r²SCAN gives an O atom (bonded to 1 In, 1 Ga and 1 Zn; 3.87 Å from the defect) at an O vacancy holding two H (charge +2; as one H on metal and a hydroxyl; the missing O was bonded to 2 Ga and 1 Zn; nearest metals Ga at 1.9 Å, Ga at 1.9 Å, Zn at 2.6 Å, In at 3.6 Å and Ga at 3.8 Å) in low-density amorphous InGaZnO4 (5.24 g/cm³) (remark: such values missed their lab check; a learned potential made the glass) a quadrupole coupling C_Q of ¹⁷O of 5.16 MHz and a field-gradient asymmetry η of 0.36.